Calculated properties

According to derived from perturbation theory for the dielectric response (r2SCAN), AlVO2F4 [Pc, No. 7] has a highest principal index of refraction of 1.97 and a maximum principal-axis Born charge Z* for V of 6.86 e.
According to derived from perturbation theory for the dielectric response (r2SCAN), NaTaN2 [R-3m, No. 166] has a highest principal index of refraction of 3.11 and a maximum principal-axis Born charge Z* for Ta of 8.71 e.
At the derived from perturbation theory for the dielectric response (r2SCAN) level, NiSi3P4 [P-43m, No. 215] shows a highest principal index of refraction of 4.11 and an average Born effective charge of Ni of -3.60 e.
According to derived from perturbation theory for the dielectric response (r2SCAN), RbTlSb2Te4 [C2, No. 5] has a highest principal index of refraction of 3.90 and an average Born effective charge of Sb of 3.31 e.
At the derived from perturbation theory for the dielectric response (r2SCAN) level, ZrNI [R-3m, No. 166] shows a highest principal index of refraction of 2.69 and a maximum principal-axis Born charge Z* for Zr of 4.87 e.
At the derived from perturbation theory for the dielectric response (r2SCAN) level, Bi2Se3 [Immm, No. 71] shows a highest principal index of refraction of 5.61 and an average Born effective charge of Bi of 7.18 e.
At the derived from perturbation theory for the dielectric response (r2SCAN) level, rhombohedral GeSe [R3m, No. 160] shows a highest principal index of refraction of 5.07 and an average Born effective charge of Ge of 3.98 e.
At the derived from perturbation theory for the dielectric response (r2SCAN) level, corundum-type In2S3 shows a highest principal index of refraction of 2.80 and an average Born effective charge of In of 3.85 e.
According to derived from perturbation theory for the dielectric response (r2SCAN), Tl4PbTe3 [I4/mcm, No. 140] has a highest principal index of refraction of 4.40 and an average Born effective charge of Tl of 2.43 e.
According to derived from perturbation theory for the dielectric response (r2SCAN), Ba4PtSe3 [R-3m] has a highest principal index of refraction of 2.39 and an average Born effective charge of Pt of -2.06 e.
At the derived from perturbation theory for the dielectric response (r2SCAN) level, KSbTe2 [Fd-3m, No. 227] shows a highest principal index of refraction of 3.45 and an average Born effective charge of Sb of 5.31 e.
At the derived from perturbation theory for the dielectric response (r2SCAN) level, CsCuZrSe3 [Cmcm, No. 63] shows a highest principal index of refraction of 3.25 and a maximum principal-axis Born charge Z* for Zr of 8.27 e.
According to derived from perturbation theory for the dielectric response (r2SCAN), TlCuZrSe3 [Cmcm, No. 63] has a highest principal index of refraction of 3.64 and a maximum principal-axis Born charge Z* for Zr of 8.20 e.
At the derived from perturbation theory for the dielectric response (r2SCAN) level, AuScGeTe3 [R3m, No. 160] shows a highest principal index of refraction of 5.07 and an average Born effective charge of Ge of 4.76 e.
At the derived from perturbation theory for the dielectric response (r2SCAN) level, ScTeCl [C2/m, No. 12] shows a highest principal index of refraction of 2.84 and a maximum principal-axis Born charge Z* for Sc of 4.74 e.
According to derived from perturbation theory for the dielectric response (r2SCAN), UMoO6 [R3, No. 146] has a highest principal index of refraction of 2.82 and a maximum principal-axis Born charge Z* for Mo of 11.63 e.
At the derived from perturbation theory for the dielectric response (r2SCAN) level, Zr(OH)2F2·5H2O [P-1, No. 2] shows a highest principal index of refraction of 1.57 and a maximum principal-axis Born charge Z* for Zr of 5.41 e.